Compound & Space group & Method & E_form [eV/atom] \\
\hline
orthorhombic AuGa4Sr & Cmcm & r²SCAN & -0.39 \\